DFT results

compound & symmetry & functional & average distance from the K site to its 5 nearest neighbors [Å] \\
\hline
monoclinic Al2LaKAs2 & Pm, no. 6 & PBE & 3.407 \\